DFT results

formula  symmetry  system  theory  remark  result
C₃Ge₅Si₄Sn₄  No. 1  As_Ge defect (site 1 of 5), 1-in-10 replacement  HSE  -  density of states within about 0.4 eV of the Fermi energy 0.103 states/eV per atom
ordered RuPdSb₀.₇₅As₀.₂₅  No. 215  -  r²SCAN+SOC  -  density of states within about 0.4 eV of the Fermi energy 0.564 states/eV per atom; RuPdSb–RuPdAs mixing energy (F4̄3m endmembers as reference) 5.095 meV atom⁻¹
ordered Sn₀.₄₃₇₅Ge₀.₃₇₅Si₀.₁₈₇₅  No. 156  Al_Sn defect (site 5 of 7), 1-in-21 replacement  HSE  -  density of states within about 0.4 eV of the Fermi energy 0.067 states/eV per atom
ordered TiNbSi₁.₂₅Ge₀.₇₅  No. 6  V_Ge× defect (site 2 of 3), simulation box of 32 atoms  GGA-PBEsol  -  density of states within about 0.4 eV of the Fermi energy 0.645 states/eV per atom
Fe₂GaO₉Sr₃  No. 164  Zn_Fe defect, 1-in-6 replacement  r²SCAN+rVV10  -  density of states within about 0.4 eV of the Fermi energy 0.151 states/eV per atom; spin polarization around the Fermi energy -7.68 %; net magnetic moment of the simulation cell (spin only) 15.12 μB; maximum local spin moment 2.546 μB
gamma-titanium aluminide  No. 123  In_Ti defect, 1-in-16 replacement  r²SCAN  -  density of states within about 0.4 eV of the Fermi energy 0.759 states/eV per atom
CoGe₄Ni₇  No. 6  V_Ge× defect (site 2 of 4), simulation box of 24 atoms  r²SCAN+rVV10  -  density of states within about 0.4 eV of the Fermi energy 0.696 states/eV per atom
C₂NiTi₄  No. 63  Al_Ni defect, 1-in-6 replacement  r²SCAN  -  density of states within about 0.4 eV of the Fermi energy 0.560 states/eV per atom
ordered W₀.₇₅Mo₀.₂₅Si₂  No. 123  V_Si× defect (site 3 of 4), simulation box of 48 atoms  GGA-PBEsol  -  density of states within about 0.4 eV of the Fermi energy 0.240 states/eV per atom
Cu₂IrNiSc₄  No. 166  Pt_Ni defect, 1-in-4 replacement  v2-sregTM  -  density of states within about 0.4 eV of the Fermi energy 0.665 states/eV per atom
ordered ZrCuGe₀.₅Si₀.₅As  No. 115  V_Zr× defect, simulation box of 32 atoms  GGA-PBEsol  -  density of states within about 0.4 eV of the Fermi energy 0.284 states/eV per atom
Ca₃Ga₄Mg₂  No. 12  -  GGA-PBEsol  -  density of states within about 0.4 eV of the Fermi energy 0.487 states/eV per atom
In₂Ir  No. 225  -  GGA-PBEsol  -  density of states within about 0.4 eV of the Fermi energy 0.452 states/eV per atom
Fe5Co3B8  Pm  neutral B vacancy (site 6 of 8), 32-atom cell  GGA-PBEsol  -  density of states within about 0.4 eV of the Fermi energy 0.741 states/eV per atom; spin polarization around the Fermi energy -53.97 %; net magnetic moment of the simulation cell (spin only) 13.28 μB; maximum local spin moment 1.653 μB
Pd₂Sc₂Sn  No. 127  -  GGA-PBEsol  -  density of states within about 0.4 eV of the Fermi energy 0.522 states/eV per atom
AuBaSc  No. 129  -  r²SCAN  -  density of states within about 0.4 eV of the Fermi energy 1.263 states/eV per atom
Sc2CuSe  P21/m  N substituting for Se, 1 in 8  GGA-PBEsol  doubtful: it relaxed to a cell whose proportions differ from the given one's by over 8%  density of states within about 0.4 eV of the Fermi energy 0.679 states/eV per atom
Sc3Cu2Ga3  Cmcm  -  LDA  -  density of states within about 0.4 eV of the Fermi energy 0.689 states/eV per atom
Al₁₁Co  No. 164  -  PBEsol+SOC  -  density of states within about 0.4 eV of the Fermi energy 0.480 states/eV per atom; maximum local spin moment 0.562 μB; maximum magnitude of the site-projected orbital moment 0.017 μB
LaSbTeY  No. 160  -  LDA  -  density of states within about 0.4 eV of the Fermi energy 0.421 states/eV per atom
Ba₂Pt₃Si₄Zn  No. 115  Bᵢ× defect, simulation box of 30 atoms  r²SCAN  -  density of states within about 0.4 eV of the Fermi energy 0.409 states/eV per atom
PtSeTe  No. 156  V_Te× defect (site 4 of 4), simulation box of 36 atoms  rVV10  -  density of states within about 0.4 eV of the Fermi energy 0.395 states/eV per atom
ordered SrAl₀.₅In₀.₅Bi₂  No. 51  -  GGA-PBEsol  -  density of states within about 0.4 eV of the Fermi energy 0.462 states/eV per atom
Mg₄NSb₂  No. 139  -  r²SCAN+D4  -  density of states within about 0.4 eV of the Fermi energy 0.375 states/eV per atom